PBEsol with ACBN0's U's gives tetragonal bismuth oxyiodide a mean U of the most electronegative anion's p shell by ACBN0 of 4.1 eV.
PBEsol with ACBN0's U's gives ZnInGaO4 [R3m] a mean U of the most electronegative anion's p shell by ACBN0 of 5.9 eV.
PBEsol with ACBN0's U's predicts that stannite CuZn2InS4 [I-42m] has a mean U of the most electronegative anion's p shell by ACBN0 of 3.7 eV.
PBEsol with ACBN0's U's predicts that Cu2GeSe2S [Cc] has a mean U of the most electronegative anion's p shell by ACBN0 of 0.40 eV.